Computed values

| Compound | Case | Method | Remark | Result |
|---|---|---|---|---|
| a-SiOC (9 at.% C, H-free, Si42C10O64 supercell) | reaction Si-C + H2 → Si-H + H-C of one molecule with one Si-C bond, at one 1.89 Å bond picked as typical, with the attacked Si bonded to 3 O and 1 C, and the leaving C to 4 Si at angles of 107°, 114° and 117° to the bond, in the product | r²SCAN+rVV10 | the glass is a bond-switching model | Bader charge on Si at the site of attack 3.12 e; AIM charge on the departing carbon atom -2.16 e; atoms-in-molecules (AIM) net charge of the molecule's attacking hydrogen -0.66 e; q_Bader(transferred H) 0.04 e |
| O at the Σ3 (112)[1-10] symmetric tilt grain boundary (coherent twin) in bcc Mo | interstitial, 2.74 solute atoms per nm² | PBEsol + Landauer transport | the same calculation in r2SCAN missed its lab check on pure metals' clean boundaries; may not be converged | RA_doped − RA_clean 0.166 fΩ m²; AR 0.815 fΩ m²; R̄ 50.2 %; Landauer conductance per unit cross-sectional area 0.6164 ×10¹⁵ S/m² |
| fifth transition state in the aqueous cleavage of the Si-N bond of SiF3-NHSiH3 (a cluster model of silicon nitride) by water (helped by F⁻) | 3 further explicit waters, etchant at 1 mol/L, associative path; at this point: Si-O forms | B3LYP-D4/C-PCM | - | Si-N bond distance (bond to the leaving group) 1.927 angstrom; imaginary frequency magnitude 94 cm⁻¹; interatomic distance r(Si-O) for the developing bond 2.867 angstrom; angle θ between the incipient bond and the bond to the leaving group (LG) 85 degrees |
| β-Ga2O3 | As_O center, charge +2, spin 1/2, on the O site with 3 Ga at a mean 1.91 Å, about C1 symmetry, nucleus: Ga with 5 O at 1.91 to 2.07 Å and 1 As at 2.48 Å, 2.48 Å from the atom with the most spin | PBEsol on HSE06 geometries | this charge is never the stable one; the isotropic part lacks core polarization | ⁶⁹Ga isotropic hyperfine coupling 234 MHz; ⁶⁹Ga anisotropic hyperfine parameter b (A∥ = a + 2b) 16.8 MHz |
| thermal ALD of IrSi on Si-terminated IrSi(011) (axes b < a < c) from Ir(CH2CHCH2)(CO)3, then SiH4 | doses: 10 Pa for 2 s then 100 Pa for 10 s, with 5 s purges | a mean-field microkinetic model on optB88-vdW//rev-vdW-DF2 (worse than guessing on published processes) | this model missed its lab check; growth from the precursor alone may be false; the model has no sink for the precursor's carbon, so any that stays limits growth; unlimited, CVD-like growth from an endless supply of gas, off the film's composition, with solid C favoured | net Ir deposition per ALD cycle at 400 °C 640 atoms/nm²; net Si deposition per ALD cycle at 400 °C 1100 atoms/nm² |
| amorphous SiO2 with 4.1 OH/nm² | reaction O-H* + HfCl4 → O-HfCl3* + HCl at a full inhibitor layer of butyl(dimethylamino)dimethylsilane (bound by SiMe2(nBu)(NMe2) + H* → SiC6H15* + C2H7N; 2.1 per nm²), less one molecule per cell,, 1.45 nm² cell, gas at 10 Pa | transition-state theory on r²SCAN+rVV10 | not checked against measurements; one patch of a glass that a learned potential made; the slab has a lower form; with estimated vibrations | log10(r_net / s⁻¹) per site at 150 °C, competing reactions neglected 3.7; log10(r_net / s⁻¹) per site at 250 °C, competing reactions neglected 3.0; log10(r_net / s⁻¹) per site at 350 °C, competing reactions neglected 2.4 |
| SiO2 on the polar faces of 4H-SiC | C atom (bonded to 2 C at 1.42 to 1.43 Å with an angle of 138°; 2.5 Å from the defect's centre; 2.9 Å into the 4H-SiC from the interface at the Si face (0001) of 4H-SiC) at a C vacancy with 3 N in place of 3 Si beside it (charge +2; spin moment 1 μB; 3.7 Å into the 4H-SiC from the interface at the Si face (0001) of 4H-SiC) in a stack | HSE06 | one small model of the interface; includes a wider rearrangement of the stack; atoms move off their sites | ground-state C partial charge from intrinsic atomic orbitals 0.08 e |
| stack of HfO2/SiO2 on Si0.5Ge0.5(001) strained to Si | interface 4, the lower (001) face of Si0.5Ge0.5 against SiO2 | TASK | one small model of the interface; the alloy is an ordered stand-in; the same calculation in HSE06 missed its lab check | valence band discontinuity, Ev(Si0.5Ge0.5) − Ev(amorphous SiO2) 4.07 eV; conduction band offset (CBO) of amorphous SiO2 relative to Si0.5Ge0.5, positive if the amorphous SiO2 CBM is higher 3.71 eV |